DFT results

Compound & System & Method & Remark & Result \\
\hline
bare silicon (001) wafer surface, 2×1 reconstructed & reaction SiHCl3(g) → SiCl3* + H* (dissociative adsorption) at the two atoms of one dimer (bare Ge and bare Ge), surface supercell of 2.36 nm² & transition-state theory on r2SCAN+rVV10 & this method missed its lab check on barriers & log10 of the rate constant in s⁻¹ from the adsorbed state at 800 °C 9.2; log10 of the rate constant in s⁻¹ from the adsorbed state at 1000 °C 9.6 \\
H-terminated Si(001)-(2×1) under −3.0% in-plane strain & reaction Si3H8(g) + H* → SiH3* + Si2H6(g) (exchange with a surface group; the molecule's Si atom gives one of its own H atoms to the leaving group, and takes the surface's) at a surface Si atom, surface supercell of 2.22 nm² & transition-state theory on rev-vdW-DF2//r2SCAN+rVV10 & not checked against measurements; a higher saddle may lie on the way; a lower path may exist & log10 of the rate constant in s⁻¹ from the adsorbed state at 800 °C 5.0; log10 of the rate constant in s⁻¹ from the adsorbed state at 1000 °C 6.2 \\
α-cristobalite SiO₂(101) terminated by 4.9 non-geminal single silanol groups per nm² & reaction O-Si(nPr)(OMe)2* + H2O → O-Si(nPr)(OH)(OMe)* + MeOH (co-reactant's ligand exchange; following O-H* + Si(nPr)(OMe)3 → O-Si(nPr)(OMe)2* + MeOH; the grafted Si is bonded to one O of the surface), surface supercell of 1.63 nm² & transition-state theory on r2SCAN+rVV10 & this method missed its lab check on barriers; a higher saddle may lie on the way & log10 of the rate constant in s⁻¹ from the adsorbed state at 300 °C 1.3; log10 of the rate constant in s⁻¹ from the adsorbed state at 400 °C 2.7 \\
H-precovered 4H-SiC(0001) surface with bilayer steps, bare only where the reaction needs open sites & reaction SiH3* + H* → SiH2* + H2(g) (elimination from an adsorbed fragment; the group's H leaves with the other site's H, and its Si atom bonds to that site) at an atom of a step's edge and the lower terrace's nearest (C-SiH3 and Si-H), surface supercell of 2.62 nm² & transition-state theory on RPBE//r2SCAN+rVV10 & not checked against measurements; a lower path may exist & log10 kIS→TS (k in s⁻¹, IS = start of the path) at 1100 °C 3.1; log10 kIS→TS (k in s⁻¹, IS = start of the path) at 1350 °C 4.6; log10 kIS→TS (k in s⁻¹, IS = start of the path) at 1600 °C 5.8 \\
fluorinated α-Al2O3(0001), with 10.2 F per nm² & ligand transfer F* + TiCl4 → Cl* + TiFCl3, which hands Cl to a top Al atom (originally bonded to 2 O and 2 F), 1.37 nm² cell & transition-state theory on r2SCAN+rVV10 & this method missed its lab check on barriers; a higher saddle may lie on the way; a lower path may exist; the products lie above the transition state; the starting site has a lower form & log10 of the rate constant (s⁻¹) from the adsorbed state at 150 °C 11.8; log10 of the rate constant (s⁻¹) from the adsorbed state at 250 °C 12.0; log10 of the rate constant (s⁻¹) from the adsorbed state at 350 °C 12.1 \\
Cl-terminated Ge(111) (one Cl per surface Ge atom) & etch step (*Ge)3GeCl + H2O(g) + H2O(g) → (*Ge)3Ge(OH) + HCl(g) + H2O(g) (H2O replacing Cl, with a second H2O as the proton's relay), in-plane cell area of 1.25 nm² & transition-state theory on HSE06-D3(BJ)//r2SCAN+rVV10 & r2SCAN+rVV10 missed its lab check on barriers; a lower path may exist; the products lie above the transition state & log10 of the rate constant in s⁻¹ for reaction from the adsorbed state at 25 °C -4.9; log10 of the rate constant in s⁻¹ for reaction from the adsorbed state at 250 °C 0.9; log10 of the rate constant in s⁻¹ for reaction from the adsorbed state at 600 °C 4.0 \\